Calculated properties

r²SCAN predicts that TaNbCrFe in F-43m has an electronic density of states N(EF) with SO coupling of 0.39 per eV per atom and a spin-orbit-corrected cohesive energy E_coh of 5.43 eV/atom.